First-principles data

Ag4NiPdY6 (C2/m, No. 12) was studied in r2SCAN, where its mean interatomic distance between palladium and its 8 nearest neighbouring atoms equals 3.092 Å and its mean interatomic distance between nickel and its 8 nearest neighbouring atoms equals 3.036 Å.